RuO4 adsorbed on Ru(0001) precovered with 5.9 CO per nm², 1.02 nm² cell / optB88-vdW//rev-vdW-DF2 (remark: the same calculation in rev-vdW-DF2 missed its lab check on clean surfaces; a pose with a barely broken bond is lower; an adsorbed state may be short-lived; it may split as it lands; a ligand has nearly left the adsorbed molecule; it binds differently on the clean surface) / adsorption energy penalty vs. the clean surface (positive = weaker binding): 1.82 eV
BH2 adsorbed on Mo(110) with a precoverage of 1.7 (CH3)3CN nm⁻², 1.75 nm² cell / optB88-vdW//rev-vdW-DF2 (remark: the same calculation in rev-vdW-DF2 missed its lab check on clean surfaces; the clean surface's cell may differ in width) / adsorption energy penalty vs. the clean surface (positive = weaker binding): -0.09 eV